formula	space group	system	functional	remark	valence band maximum below the vacuum level [eV]
FeSeS(010) slab	Pmn2_1	outermost layer Se, subsurface Fe, from the bulk band edges	DFT-r2SCAN	-	5.05
SrHgGeSe4(110) slab	Ama2	outermost layer 2 Se, subsurface 2 Se and Hg, from the bulk band edges	DFT-HSE06	-	5.88
alpha-manganese tetrafluoride(101) slab	-	outermost layer 2 F (out of 3 F), subsurface F, F (out of 3 F) and Mn, from the bulk band edges	r²SCAN+U	-	10.57
Ca2ZrSi4O12(010) slab	P2_1/m	outermost layer a half-occupied layer of CaO2, subsurface Si2O, from the bulk band edges	DFT-r2SCAN	-	7.70
DyAgSe2(010) slab	P2_12_12_1	outermost layer Se, subsurface Se and DyAg, from the bulk band edges	DFT-HSE06	4f levels left out	6.32
Bi2MgS4	C2/m	(001) surface, ending in S over Bi, from the bulk band edges	DFT-HSE06	-	5.71
Zn3TeS2(33-1) slab	Cc	outermost layer Zn, subsurface Zn2TeS2, from the bulk band edges	DFT-r2SCAN	-	5.78
SnRuTe	P21/c	(100) surface, ending in Sn over Ru, from the bulk band edges	DFT-r2SCAN	-	4.43
Cs2TcF6	P-3m1	(01-11) surface, ending in 2 F over F, from the bulk band edges	DFT-HSE06	-	7.55
rutile-type PdF2	P42/mnm	(102) surface, ending in F over Pd, from the bulk band edges	DFT-HSE06	-	7.98
BaP10(110) slab	Cmc2_1	outermost layer P, subsurface P and P, from the bulk band edges	DFT-HSE06	-	5.42
VSiF6(11-20) slab	R-3	outermost layer F, subsurface F and F, from the bulk band edges	DFT-HSE06	-	6.58